aqueous-phase ligand exchange equilibrium [Y(H2O)8]³⁺ + NH3 ⇄ [Y(NH3)(H2O)7]³⁺ + H2O by PBE0-D3(BJ)/SMD//B3LYP-D4 with no outer waters (remark: the same calculation in ωB97M-V/SMD missed its lab check; the method's mean absolute error on like measurements is 8.8 log units) => log10 of the stability constant at 25 °C 2.1